First-principles data

[DFT-r2SCAN] HfNb2Si2C5 (R3m), -4.5% biaxial strain in the (0001) plane: strain perpendicular to the (0001) plane = 2.900 %
[DFT-PBEsol] BCaCo3Cu (P6/mmm, #191), (0001)-plane biaxial strain: -1.5%: strain perpendicular to the (0001) plane = 1.282 %
[DFT-PBEsol] ordered GeS0.5Te0.5 (R3m, #160), (0001)-plane biaxial strain: +1.5%: strain perpendicular to the (0001) plane = -1.554 %
[DFT-r2SCAN] SiW2 (P-31m, #162), (0001)-plane biaxial strain: +2%: strain perpendicular to the (0001) plane = -2.380 %
[DFT-HSE06] Li14Mn2O9 (P-3), +2% biaxial strain in the (0001) plane: strain perpendicular to the (0001) plane = -1.460 %
[HSE06+D3] WSe2 (P-6m2), -3% biaxial strain in the (0001) plane: strain perpendicular to the (0001) plane = 1.052 %
[r²SCAN+D3(BJ)] titanium diselenide (TiSe2) (R-3m, #166), (0001)-plane biaxial strain: +2.4%: strain perpendicular to the (0001) plane = -1.284 %
[DFT-r2SCAN] Mn4NbW (P-3m1, #164), (0001)-plane biaxial strain: +1%: strain perpendicular to the (0001) plane = -0.883 %
[DFT-PBEsol] AlNdSi2 (P-3m1, #164), (0001)-plane biaxial strain: +1.6%: strain perpendicular to the (0001) plane = -1.257 %
[r²SCAN+rVV10] HfPtS8Sn2 (P3m1, #156), (0001)-plane biaxial strain: +3.6%: strain perpendicular to the (0001) plane = -3.089 %
[DFT-r2SCAN] Ba3Sc2HfO9 (P-3m1), -1% biaxial strain in the (0001) plane: strain perpendicular to the (0001) plane = 0.860 %
[DFT-HSE06] Cd4Hg2S3Se3 (P3m1, #156), (0001)-plane biaxial strain: -0.8%: strain perpendicular to the (0001) plane = 0.675 %